Computed values

HSE06 gives Sn₃GeSi₂ (I4̄m2, no. 119) a calculated widest gap in the density of states around EF of 0.791 eV and a calculated E_gap (HOMO-LUMO) of 0.791 eV.
PET-OMat-S (machine-learned potential) predicts that HfNb₂WN₄ (P6̄m2, no. 187) has a volume of 10.9 Å³ per atom.
SG4 predicts that hafnium on the tantalum site (site 5 of 5) in Ta₅Nb₃W₈ (Cmm2, no. 35) (20% Hf doping) has a density of states within about 0.4 eV of the Fermi energy of 0.817 states/eV per atom.
HSE06 gives BaPb₂Nb₂O₈ (R3m, no. 160) a calculated energy band gap of 4.93 eV.
PBEsol gives Pd₆MgIn (Cmmm, no. 65) a compression modulus of 162 GPa.
LDA gives a neutral vacant chlorine site (4-fold site) in KMgCl₃ (P4/mbm, no. 127) (periodic cell with 40 atoms) (remark: doubtful: a missing or small moment may come from starting with too little spin, or none) a total spin moment ms of the cell of 0.000 μ_B and a largest atomic spin magnetic moment of 0.000 μ_B.
r2SCAN gives the (010) face of Ba₃Pd₂Cu₂ (C2/m, no. 12) (film 4.4 angstroms in thickness) an E_surf of 0.57 J/m2.
LDA predicts that the (101̄0) face of Y₃PdIn₂Al₃ (P6̄2m, no. 189) (film 18.5 angstroms in thickness) (remark: doubtful: it includes the strain energy of another functional's geometry) has an E_surf of 1.46 J/m2.
GAM gives the (010) face of Nb₃Mo₂Ru (Cmmm, no. 65) (film 20.2 angstroms in thickness) a density of states within about 0.2 eV of the Fermi energy of 0.725 states/eV per atom.
HSE12 gives ZnAs₂ (P2₁/c, no. 14) a calculated energy band gap of 1.17 eV. In experiments on ZnAs2 (P21/c), the band gap is 0.9 eV (298 K).
PBEsol+DMFT gives sulfur on the oxygen site in LiLa₂FeO₆ (R3̄, no. 148) (16.7% S doping) (remark: not the ground state) a largest paramagnetic-state d-shell local moment at long times of 3.088 μ_B and a largest equal-time local magnetic moment of any d shell of 3.327 μ_B.
r2SCAN+D3(BJ) predicts that C₃NH₅Br (P1̄, no. 2) (remark: doubtful) has an electron band mass of 2.40 m₀.
PET-OMat-S (machine-learned potential) gives the (110) surface of RuCuAl3 (I4mm) (8.8 Å film) an E_surf of 1.22 J/m2.
PBEsol gives FrAg₃S₂ (P3̄m1, no. 164) a median energy of optical transitions of 4.758 eV.
vdW-DF2 predicts that oxygen on the carbon site in MgFe₃C (R3̄m, no. 166) (1 in every 7 substituted) has a density of states within about 0.4 eV of the Fermi energy of 0.965 states/eV per atom, a spin polarization near the Fermi level of -29.68 %, a total spin moment ms of the cell of 26.23 μ_B and a largest atomic spin magnetic moment of 1.342 μ_B.
PBEsol predicts that Mg₂HgZnS₄ (I4̄2m, no. 121) has a volume of 22.3 Å³ per atom.